First-principles data

Pd4AuSn (C2/m), uniaxial strain ε = +0.75% along [001]; r2SCAN+SOC; density of states within about 0.2 eV of the Fermi energy 0.384 states/eV per atom; energy difference ΔE with respect to the unstrained lattice 0.269 meV per atom; σ_uniaxial (tensile > 0) 0.687 GPa
SrGeP2O8 (C2/m), uniaxial strain ε = -1% along [010]; r2SCAN; lowest zone-center optical phonon frequency (negative if imaginary) 60.96 cm^-1; direction-averaged optical dielectric constant 2.797; directionally averaged long-wavelength refractive index 1.672
SiGe (Iba2); r2SCAN; volume per atom 19.6 Å3/atom
CsRbIn2O4 (I-4); PBEsol; direction-averaged optical dielectric constant 3.837; directionally averaged long-wavelength refractive index 1.959; linear birefringence (e-ray index minus o-ray index) -0.039
WVRh6 (P-6m2); HSE06; density of states within about 0.2 eV of the Fermi energy 0.467 states/eV per atom
CdZnHg2STe3 (Amm2), under biaxial strain of -1.6% in the (001) plane; Stillinger-Weber (force field); volume per atom 29.6 Å3/atom
HgZn3S2Te2 (R3m); r2SCAN; ρ 5.854 g/cm3; average nearest-neighbour interatomic distance 2.466 Å; unit cell dimension a 4.133 Å; c 41.19 Å; average of the 4 shortest interatomic distances from the Hg site 2.763 Å
CoWF6 (R-3), in the MnWF6 lattice; PBEsol (remark: without LO-TO splitting); highest optical phonon frequency at Γ 590 cm^-1
CdHg3Te4 (I-42m), at 2 GPa; CHGNet 0.3.0 (machine-learned potential); volume per atom 34.9 Å3/atom
SrAu2ZnGa (I-4m2); vdW-DF-cx; lowest zone-center optical phonon frequency (negative if imaginary) 61.20 cm^-1
Al4PAs2Sb (I-42m); PET-OMat-S (machine-learned potential); lowest zone-center optical phonon frequency (negative if imaginary) 86.95 cm^-1; direction-averaged lattice contribution to the thermal conductivity at 300 K 31.09 W m⁻¹ K⁻¹; κ_ph(300 K) perpendicular to the c axis 32.12 W m⁻¹ K⁻¹; phonon thermal conductivity along the c-axis at 300 K 29.02 W m⁻¹ K⁻¹; Tr(κ_L)/3 at 300 K with zero isotopic mass variance 31.48 W m⁻¹ K⁻¹
LaAu2ZnGe2 (P-3m1); HSE06; volume per atom 20.0 Å3/atom
Rb2Zn2OSe2 (C2/m), uniaxial strain ε = +1% along [100]; LDA; energy difference ΔE with respect to the unstrained lattice 0.622 meV per atom; σ_uniaxial (tensile > 0) 0.882 GPa
Co3NiSi8 (Pm-3m), under biaxial strain of +3% in the (110) plane; r2SCAN; density of states within about 0.4 eV of the Fermi energy 0.287 states/eV per atom; energy difference ΔE with respect to the unstrained lattice 20.91 meV per atom; avg. in-plane stress (+ = tension) 8.465 GPa
Cd3SSeTe (Imm2); Stillinger-Weber (force field); lowest zone-center optical phonon frequency (negative if imaginary) 74.22 cm^-1
Al5PSb4 (R3m); r2SCAN; ρ 3.933 g/cm3; average nearest-neighbour interatomic distance 2.578 Å; unit cell dimension a 4.270 Å; c 52.38 Å; average of the 4 shortest interatomic distances from the Al site 2.618 Å